Calculated properties

| Compound | Space group | Method | E_form [eV per atom] |
|---|---|---|---|
| TlAgReCl6 | P-31c | r2SCAN+rVV10 | -0.9 |
| Y3Mg3Pd2Ag | P-62m | DFT-r2SCAN | -0.5 |
| Hf3Ni2CuAl3 | P-62m | DFT-r2SCAN | -0.6 |
| Cs3ScTa2O8 | P-3m1 | DFT-r2SCAN | -2.9 |
| KNaAg2Se2 | P-3m1 | r2SCAN+rVV10 | -0.7 |
| Ti2NbAuN | P4/mmm | DFT-r2SCAN | -1.0 |
| Nb3CrRu2 | Cmmm | DFT-r2SCAN | -0.2 |
| Li2RuH6 | Immm | DFT-r2SCAN | -0.3 |